DFT results

Hf₂VMo₂ (R3̄m, rhombohedral), +3.6% [112̄0] uniaxial strain by vdW-DF3-opt2 -> electronic density of states near the Fermi level (within about 0.2 eV) 1.127 states/eV per atom
Ni₈Sn (I4/mmm, tetragonal), (001) biaxial strain, ε = -3% by r2SCAN -> electronic density of states near the Fermi level (within about 0.2 eV) 1.036 states/eV per atom, spin polarization P close to the Fermi level -63.47 %, largest on-site spin moment 0.596 μ_B, E(ε) − E(0) 18.03 meV atom⁻¹, half-trace of the in-plane stress tensor (compression negative) -9.096 GPa
TiZn₃ (P6₃/mmc, hexagonal) by r2SCAN -> electronic density of states near the Fermi level (within about 0.2 eV) 0.459 states/eV per atom
W₅Cu (Cmmm, orthorhombic) by PBEsol -> electronic density of states near the Fermi level (within about 0.2 eV) 0.808 states/eV per atom, G_H 80.92 GPa, VRH-averaged elastic modulus E 221.8 GPa, Drude plasma energy ħω_p averaged over directions 4.421 eV, ρ × λ (directional average) 11.69 10⁻¹⁶ Ω m², isotropic Poisson ratio (VRH) 0.371